DFT results

formula & symmetry & system & method & remark & result \\
\hline
wolframite-type NiWO₄ & - & nickel-site ruthenium, 1-in-4 replacement & HISS & not the ground state & calculated E_LUMO − E_HOMO 2.147 eV; net spin magnetization integrated over the cell 6 μ_B; largest on-site spin moment 1.784 μ_B \\
MgGeAs2 & I-42d & Mo substituting for Ge, 1 in 8 & HISS+SOC & - & calculated E_LUMO − E_HOMO 1.020 eV \\
PoI₄ & P1̄ & iodine-site sulfur (2-fold site), 1-in-24 replacement & DD-r²SCANH & - & calculated E_LUMO − E_HOMO 1.575 eV; net spin magnetization integrated over the cell 1 μ_B; largest on-site spin moment 0.425 μ_B \\
InGaAsSb & Pmn21 & Ge substituting for Ga, 1 in 8 & vdW-DF2 & - & calculated E_LUMO − E_HOMO 0.000 eV \\
Eu₂OI₂ & Ibam & oxygen-site sulfur, 1-in-6 replacement & r²SCAN & - & calculated E_LUMO − E_HOMO 0.000 eV \\
Ga5AlNP5 & Pm & neutral P-on-Ga antisite (site 4 of 5), 24-atom cell & HSE06 & doubtful: the step to a band edge, which was taken from another method's bands, may not hold here & calculated E_LUMO − E_HOMO 0.445 eV \\
In₂GaAs₃ & P2₁ & neutral arsenic self-interstitial, 24-atom host supercell & mBEEF & doubtful: the moment doesn't fit the electron count, so bands are partly filled on this k-mesh & calculated E_LUMO − E_HOMO 0.000 eV \\
Sr2MnSi2O7 & P-421m & neutral Si vacancy, 48-atom cell & HSE06 & - & calculated E_LUMO − E_HOMO 1.286 eV; net spin magnetization integrated over the cell 16 μ_B; largest on-site spin moment 3.433 μ_B \\
Pb₂CdSe₂Te & Immm & neutral tellurium-on-selenium antisite defect, 30-atom host supercell & r²SCAN & - & calculated E_LUMO − E_HOMO 0.024 eV \\
In4Ga2P3As3 & P-4m2 & neutral As vacancy (next to 4 In), 24-atom cell & vdW-DF-C09 & - & calculated E_LUMO − E_HOMO 0.000 eV \\
Hf₆In₂S & Fm3̄m & indium-site tin, 1-in-8 replacement & HSE06 & - & calculated E_LUMO − E_HOMO 0.000 eV \\
ordered InTe₀.₂₅Se₀.₅S₀.₂₅ & Pm & neutral indium-on-tellurium antisite defect (site 1 of 2), 32-atom host supercell & HSE06+D3(BJ) & - & calculated E_LUMO − E_HOMO 0.000 eV \\